Simulation summary

We ran rev-vdW-DF2//r2SCAN+rVV10 on the reaction La* + 3 F* + 2 CF3COOH(g) → La vacancy + LaF(CF3COO)2(g) + 2 HF(g) at a top La atom (originally bonded to 9 F) on (0001)-oriented LaF<sub>3</sub> surface (simulation cell with a 1.33 nm² cross-section parallel to the surface) (remark: r2SCAN+rVV10 missed its lab check on which materials etch) and found that its ΔE<sub>overall</sub> per atom removed is 5.04 eV. When the etch reaction CuCl2(s) + Hacnac(g) → CuCl(acnac)(g) + HCl(g) (acnac = 4-iminopent-2-en-2-olate) of bulk solid CuCl<sub>2</sub> (C2/m) is calculated with r2SCAN+rVV10, the ΔE<sub>overall</sub> per atom removed is 1.44 eV. When the reaction Hf* + 4 F* + iPrOH(g) → Hf vacancy + HfF3(OiPr)(g) + HF(g) at a top Hf atom (originally bonded to 6 F; already out on the surface, 6.3 Å from its lattice site) on fluorinated m-HfO<sub>2</sub>(-111) with 18.3 F/nm² (after surface restructuring, in a cell of 1.31 nm²) is calculated with r2SCAN+rVV10 (remark: this method missed its lab check on which materials etch; the surface has many rebuilt forms, and lower ones may exist; the surface is metastable, as it has a lower form), the ΔE<sub>overall</sub> per atom removed is 2.93 eV. When the etch reaction LaCl3(s) + 2 CH3SH(g) → LaCl(SCH3)2(g) + 2 HCl(g) of bulk solid LaCl<sub>3</sub> (P63/m) is calculated with ωB97M-V//r2SCAN+rVV10 (remark: only r2SCAN+rVV10 has a lab check's verdict), the ΔE<sub>overall</sub> per atom removed is 5.57 eV. When the etch reaction CuCl(s) + 2 NH3(g) → CuCl(NH3)2(g) of bulk solid CuCl (F-43m) is calculated with HSE06-D3(BJ)//r2SCAN+rVV10 (remark: only r2SCAN+rVV10 has a lab check's verdict), the ΔE<sub>overall</sub> per atom removed is 0.49 eV. When the reaction Al* + 3 F* + CF3COOH(g) → AlF2(CF3COO)(g) + HF(g) at the added Al atom (originally bonded to 5 F) on α-AlF<sub>3</sub>(01-12) with a single AlF<sub>3</sub> ad-unit (simulation cell with a 1.92 nm² cross-section parallel to the surface) is calculated with ωB97M-V//r2SCAN+rVV10 (remark: r2SCAN+rVV10 missed its lab check on which materials etch), the ΔE<sub>overall</sub> per atom removed is 3.11 eV. When the reaction Ga* + 3 F* + 3 C2H6(g) → Ga vacancy + Ga(C2H5)3(g) + 3 HF(g) at a top Ga atom (originally bonded to 6 F) on GaF3(01-12) at its sixfold site (2.01 nm² cell) is calculated with HSE06-D3(BJ)//r2SCAN+rVV10 (remark: r2SCAN+rVV10 missed its lab check on which materials etch), the ΔE<sub>overall</sub> per atom removed is 7.00 eV. We ran ωB97M-V//r2SCAN+rVV10 on the etch reaction ScF3(s) + 2 NH3(g) → ScF(NH2)2(g) + 2 HF(g) of bulk solid ScF<sub>3</sub> (Pm-3m) (remark: only r2SCAN+rVV10 has a lab check's verdict) and found that its ΔE<sub>overall</sub> per atom removed is 6.39 eV.